TPSS gives NaAu3HfTe4 (space group P-43m, no. 215) ((001) plane strained biaxially by +3.6%, remaining dimensions unchanged) a mh* (harmonic average over directions) of 0.370 m_e.

MACE-MPA-0 (machine-learned potential) predicts that HfZrCu2Ga2 (space group P-6m2) (+1% uniaxial strain along [0001], other dimensions held) has a strain-induced change in total energy of 0.667 meV atom⁻¹ and a uniaxial tensile stress (negative in compression) of 1.297 GPa.